Simulation summary

O4 V1 Y1 [I4$_{1}$/a], at the lattice parameters of ScVO$_{4}$ by DFT-LDA => theoretical bandgap energy 2.93 eV [measured: unstrained O4 V1 Y1 (I41/amd): optical gap = 4.0 eV (approximate absorption edge)]
HfNb4 [C2/m] by PET-OMat-S (machine-learned potential) => mean atomic volume 19.0 Å^3/atom